DFT results

| Formula | Space group | Case | Method | Remark | Result |
|---|---|---|---|---|---|
| tetragonal BeTa4Ge | P4/mcc | - | r2SCAN | - | bulk modulus 209 GPa |
| Sr3Pd2Bi3 | Cmcm | - | r2SCAN | - | formation energy -0.87 eV/atom |
| monoclinic ZnPt8Pd2 | C2/m | - | the RPA on formation and cohesion (on r²SCAN's orbitals) | - | formation energy by the RPA -0.15 eV per atom; cohesive energy by the RPA 4.96 eV per atom |
| orthorhombic GaFe2YC | Cmcm | - | r2SCAN | - | magnetic moment 0.00 μB/atom |
| orthorhombic CuScGe | Pnma | - | r2SCAN | - | volume 16.2 Å³/atom |
| monoclinic RuFe15P64 | C2 | - | r2SCAN | - | magnetic moment 0.00 μB/atom |
| tetragonal ZnCo5Mn4 | P4/mmm | - | r2SCAN | - | bulk modulus 188 GPa |
| SnGe2O6 | C2 | - | r2SCAN | - | bulk modulus 32 GPa |
| CaPd5P2 | Immm | (110) surface | r2SCAN | - | work function 3.78 eV |
| monoclinic lanthanum beryllate (La2Be2O5) | C2/c | - | PBEsol | - | magnetic moment 0.00 μB/atom |
| tetragonal Mo8BrF47 | I4mm | - | HSE06+D3 | - | calculated band gap 3.47 eV |
| tetragonal SnHgCuAgTe4 | I-4 | - | the study of doping limits (r²SCAN+rVV10, against HSE06's band edges) | - | n-type doping limit below the conduction-band bottom -0.09 eV; p-type doping limit above the valence-band top 0.02 eV |
| Na4Ge2Te5 | P-1 | - | r²SCAN+rVV10 | - | elongation of the equilibrium shape 1.1; flatness of the equilibrium shape 1.174; share of the equilibrium shape on its main form of face 19 %; mean surface energy of the equilibrium shape 0.33 J/m²; formation energy of a 5 nm particle -0.620 eV per atom; sphericity of the equilibrium shape 0.91 |
| tetragonal Hf3GeO8 | I-42m | - | derived from HSE06, and from the study of self-trapping (r²SCAN, with the carrier's self-interaction removed), with any spin-orbit correction | - | calculated band gap, with any spin-orbit shift, less the depth of the self-trapped hole's level 4.84 eV |
| hexagonal NaGeN(10-10) | P63mc | - | r²SCAN+rVV10 | - | surface energy 1.12 J/m2 |
| orthorhombic TaTiKO5 | Pnma | - | TASK | - | calculated excess of the least direct gap over the band gap in TASK 0.06 eV |
| cubic OsV6Si | Pm-3 | - | RPA on RPBE's orbitals, for r²SCAN's lowest face | - | surface energy by the RPA 2.83 J/m² |
| hexagonal Zr2Sc3Sb3 | P63/mcm | - | r²SCAN+rVV10 | - | bulk modulus 96 GPa |
| triclinic Ag19Cu21(001) | P1 | - | r2SCAN | on the CuAg side of (001), O next to Cu, H to Ag and Cu | barrier to splitting adsorbed H2O in r2SCAN 1.21 eV; barrier to splitting gaseous H2O in r2SCAN 0.91 eV; transition-state energy for splitting H2O in r2SCAN 0.91 eV |
| hexagonal Hf36Si17C18Sb | P-6m2 | - | r2SCAN | - | shear modulus 113 GPa; Young's modulus 277 GPa |
| monoclinic Ag3GdBr6 | C2 | - | r²SCAN+rVV10 | - | bulk modulus 24 GPa |
| tetragonal CdHg4TeS4 | I-4m2 | face: (1 1 10) | r²SCAN+rVV10 | - | mean surface energy of the equilibrium shape 0.33 J/m²; share of the equilibrium shape on its main form of face 28 %; flatness of the equilibrium shape 1.32; elongation of the equilibrium shape 1; sphericity of the equilibrium shape 0.91; formation energy of a 5 nm particle -0.217 eV per atom |
| Ca2CoNi2As3 | Immm | - | r2SCAN | - | volume 17.2 Å³/atom |
| D1a Ni4W | - | - | r2SCAN | - | magnetic moment 0.00 μB/atom |